Computed values

At the HSE06 + SOC level, In0.8125Al0.1875P/InP on In0.8125Al0.1875P(001) shows a conduction band step from In<sub>0.8125</sub>Al<sub>0.1875</sub>P to InP of -0.257 eV, a valence band step from InP to In<sub>0.8125</sub>Al<sub>0.1875</sub>P of -0.160 eV, a computed band gap E<sub>g</sub> of In<sub>0.8125</sub>Al<sub>0.1875</sub>P of 1.822 eV and a computed band gap E<sub>g</sub> of InP of 1.405 eV. At the HSE06 + SOC level, the interface of CdSe<sub>0.25</sub>Te<sub>0.75</sub> with InAs<sub>0.1875</sub>Sb<sub>0.8125</sub> on CdSe<sub>0.25</sub>Te<sub>0.75</sub>(110) (remark: a layer has next to no gap; this method failed a lab check: barrier for electrons) shows a conduction band step from CdSe<sub>0.25</sub>Te<sub>0.75</sub> to InAs<sub>0.1875</sub>Sb<sub>0.8125</sub> of -0.396 eV. At the HSE06 + SOC level, Si0.25Ge0.75/Si0.5Ge0.5 on Si0.625Ge0.375(001) shows a conduction band step from Si<sub>0.25</sub>Ge<sub>0.75</sub> to Si<sub>0.5</sub>Ge<sub>0.5</sub> of -0.091 eV, a valence band step from Si<sub>0.5</sub>Ge<sub>0.5</sub> to Si<sub>0.25</sub>Ge<sub>0.75</sub> of 0.266 eV, a computed band gap E<sub>g</sub> of Si<sub>0.25</sub>Ge<sub>0.75</sub> of 0.790 eV and a computed band gap E<sub>g</sub> of Si<sub>0.5</sub>Ge<sub>0.5</sub> of 0.965 eV. According to HSE06 + SOC, the interface of In<sub>0.5625</sub>Ga<sub>0.4375</sub>As<sub>0.875</sub>Sb<sub>0.125</sub> with AlAs<sub>0.6875</sub>Sb<sub>0.3125</sub> on InP(001) has a conduction band step from In<sub>0.5625</sub>Ga<sub>0.4375</sub>As<sub>0.875</sub>Sb<sub>0.125</sub> to AlAs<sub>0.6875</sub>Sb<sub>0.3125</sub> of 0.802 eV, a valence band step from AlAs<sub>0.6875</sub>Sb<sub>0.3125</sub> to In<sub>0.5625</sub>Ga<sub>0.4375</sub>As<sub>0.875</sub>Sb<sub>0.125</sub> of 0.310 eV, a computed band gap E<sub>g</sub> of In<sub>0.5625</sub>Ga<sub>0.4375</sub>As<sub>0.875</sub>Sb<sub>0.125</sub> of 0.411 eV and a computed band gap E<sub>g</sub> of AlAs<sub>0.6875</sub>Sb<sub>0.3125</sub> of 1.523 eV. According to HSE06 + SOC, the interface of Al<sub>0.3125</sub>Ga<sub>0.6875</sub>As<sub>0.125</sub>Sb<sub>0.875</sub> with In<sub>0.625</sub>Ga<sub>0.375</sub>As<sub>0.75</sub>Sb<sub>0.25</sub> on GaSb(001) has a conduction band step from Al<sub>0.3125</sub>Ga<sub>0.6875</sub>As<sub>0.125</sub>Sb<sub>0.875</sub> to In<sub>0.625</sub>Ga<sub>0.375</sub>As<sub>0.75</sub>Sb<sub>0.25</sub> of -0.899 eV, a valence band step from In<sub>0.625</sub>Ga<sub>0.375</sub>As<sub>0.75</sub>Sb<sub>0.25</sub> to Al<sub>0.3125</sub>Ga<sub>0.6875</sub>As<sub>0.125</sub>Sb<sub>0.875</sub> of 0.126 eV, a computed band gap E<sub>g</sub> of Al<sub>0.3125</sub>Ga<sub>0.6875</sub>As<sub>0.125</sub>Sb<sub>0.875</sub> of 0.871 eV and a computed band gap E<sub>g</sub> of In<sub>0.625</sub>Ga<sub>0.375</sub>As<sub>0.75</sub>Sb<sub>0.25</sub> of 0.098 eV. At the HSE06 + SOC level, Zn0.9375Cd0.0625S/Zn0.9375Mg0.0625S0.3125Se0.6875 on ZnS0.9375Te0.0625(001) shows a conduction band step from Zn<sub>0.9375</sub>Cd<sub>0.0625</sub>S to Zn<sub>0.9375</sub>Mg<sub>0.0625</sub>S<sub>0.3125</sub>Se<sub>0.6875</sub> of -0.063 eV, a valence band step from Zn<sub>0.9375</sub>Mg<sub>0.0625</sub>S<sub>0.3125</sub>Se<sub>0.6875</sub> to Zn<sub>0.9375</sub>Cd<sub>0.0625</sub>S of -0.581 eV, a computed band gap E<sub>g</sub> of Zn<sub>0.9375</sub>Cd<sub>0.0625</sub>S of 3.238 eV and a computed band gap E<sub>g</sub> of Zn<sub>0.9375</sub>Mg<sub>0.0625</sub>S<sub>0.3125</sub>Se<sub>0.6875</sub> of 2.594 eV. According to HSE06 + SOC, In0.5625Al0.4375As/AlAs0.4375Sb0.5625 on In0.5625Al0.4375As(001) has a conduction band step from In<sub>0.5625</sub>Al<sub>0.4375</sub>As to AlAs<sub>0.4375</sub>Sb<sub>0.5625</sub> of 0.508 eV, a valence band step from AlAs<sub>0.4375</sub>Sb<sub>0.5625</sub> to In<sub>0.5625</sub>Al<sub>0.4375</sub>As of -0.285 eV, a computed band gap E<sub>g</sub> of In<sub>0.5625</sub>Al<sub>0.4375</sub>As of 1.286 eV and a computed band gap E<sub>g</sub> of AlAs<sub>0.4375</sub>Sb<sub>0.5625</sub> of 1.509 eV. When the interface of GaSb with InAs is measured, the valence band offset is 0.51 eV (GaSb's edge is the higher, (001) face). When the interface of InAs with GaSb is measured, the conduction band offset is 0.88 eV (GaSb's edge is the higher, 300 K). According to HSE06 + SOC, the interface of GaSb with InAs on Al<sub>0.5</sub>Ga<sub>0.5</sub>Sb(001) has a conduction band step from GaSb to InAs of -0.850 eV, a valence band step from InAs to GaSb of 0.538 eV, a computed band gap E<sub>g</sub> of GaSb of 0.533 eV and a computed band gap E<sub>g</sub> of InAs of 0.221 eV.